Calculated properties

In2GaAlAs4 in #82 by HSE → theoretical minimum direct band gap 1.18 eV, theoretical band gap including spin-orbit coupling 1.07 eV
Sc6Ta3C8Br in #162 by r²SCAN → magnetic moment 0.0 Bohr magnetons per atom
Y2OsRh in #225, (110) surface by r²SCAN → E_surf 1.7 J/m^2
Ca2SnO4 in #55 by r²SCAN → magnetic moment 0.0 Bohr magnetons per atom
LaCu31O48 in R3 by r2SCAN+U → formation energy from the elements -0.6 eV/atom
LaIr2InN in #63, (131) surface by r²SCAN → E_surf 1.1 J/m^2
MgMoN2 in P63/mmc by the study of doping limits (r2SCAN, against HSE06's band edges) → lowest Fermi level attainable by p-type doping, referenced to the VBM -2.24 eV, n-type dopability limit below the conduction-band minimum (CBM) -0.33 eV
BaZn3(NH2)3ClF4 in #1 by r²SCAN → crystal density 3.44 g/cm3, energy above the lowest-energy combination of other phases 77 meV atom⁻¹, atomisation energy per atom 3.62 eV/atom
Mg10Ni3O16 in #12 by r2SCAN+U → mean atomic volume 10 A^3/atom
LaCuO2 in #194 by a learned potential, on slabs that it relaxed and DFT didn't → mean surface energy γ of the equilibrium morphology (slabs relaxed by ML force field, not by DFT) 0.94 J/m^2, fractional contribution of the dominant facet family to the Wulff surface area, using MLFF-relaxed rather than DFT-relaxed slabs 49 %, flatness of the Wulff polyhedron based on surface slabs relaxed only with a machine-learned force field 1, elongation of the Wulff polyhedron based on surface slabs relaxed by a machine-learned force field instead of DFT 1.44, Wulff shape sphericity (MLIP-relaxed slabs, no DFT relaxation) 0.93
Sc3Nb3C5 in Cm by r²SCAN → crystal density 5.51 g/cm3, atomisation energy per atom 7.07 eV/atom, density of states at the Fermi level 0.278 per eV per atom
Rh2Ge3Te3 in #148 by r2SCAN+rVV10 → effective hole mass mh* along the direction of largest mass 0.20 m0, energy separation between the highest and second-highest valence bands at the VBM k-point 0.99 eV, minimum splitting between the top two valence bands near the VBM 0.92 eV, energy separation between the VBM and the opposite-spin valence band edge 0.00 eV
Nd15Bi2O4(AsO4)15 in #1 by r²SCAN → crystal density 6.08 g/cm3, energy above the lowest-energy combination of other phases 29 meV atom⁻¹
LaYRu4Si4 in P4mm by r²SCAN → mean atomic volume 17 A^3/atom
Nb2MoO3 in #123 by GGA-PBEsol (remark: the magnetic order is undecided) → maximum local magnetic moment 0.19 μB, μ_0M_s 0.00 T, absolute spin polarisation at the Fermi level 0.00 %, energy of the lowest non-ferromagnetic order relative to the ferromagnetic state -2 meV per magnetic atom
Pd4GaAl4 in #166 by r²SCAN → bulk modulus 150 GPa